Computed values

[r2SCAN] tetragonal Hf2Co2Zn (P4/mbm), (110) face: γ_surf = 1.97 J/m2
[HSE06] triclinic Na2Se2O7 (P-1): calculated Eg^dir = 5.23 eV, calculated band gap with SOC = 5.13 eV
[r2SCAN] cubic Fe7Co24Sb (Pm-3m): heat of formation = 0.03 eV atom⁻¹
[r2SCAN] La3Ni3Si7 (Amm2), (115) surface: r2SCAN molecular adsorption energy of NH3 = -0.86 eV
[r2SCAN] orthorhombic NaLuTi2O6 (Pmc21): modulus of elasticity in shear = 89 GPa, E = 226 GPa
[r2SCAN] Th5Si4 (P41212), (113) surface: γ_surf = 1.33 J/m2
[r2SCAN] hexagonal Sr3Al5 (P63/mmc): heat of formation = -0.29 eV atom⁻¹
[r2SCANh] tetragonal MgHgZn2Se4 (I-42m): heat of formation = -0.89 eV atom⁻¹
[r2SCAN] GdBN2 (R-3c) (remark: the magnetic order is undecided): magnetic moment = 0.00 μB per atom
[r2SCAN, of the electrons alone, at long wavelengths] monoclinic InGa2AlO6 (C2/c): birefringence Δn = 0.047, refractive index n = 1.913
[r2SCAN] Ti3Pd7 (C2/m): atomic volume = 14.9 A^3/atom
[HSE06] monoclinic Ba4PdSn11O16 (Pm): calculated band gap = 1.25 eV
[PBEsol] GaPb2Sb (I-42d), (001) surface: γ_surf = 0.38 J/m2
[r2SCAN] monoclinic Nb15C8As (Cm), As as a dilute alloying solute (remark: with the As on C): enthalpy of solution of the dopant = 1.33 eV, dopant ΔH_sol at saturation = 3.25 eV, change in supercell volume induced by a single dopant atom = 12.3 Å^3, binding energy of the impurity-vacancy pair = 0.31 eV
[r2SCAN] BaAuSn3 (I4mm), (110) surface: work function Φ = 3.51 eV
[r2SCAN] CeRh2As2 (P4/nmm): crystal density = 9.01 g/cm^3, E_compound − E_competing phases = 0 meV per atom, cohesive energy per atom = 5.15 eV atom⁻¹, total DOS at the Fermi energy = 0.61 per eV per atom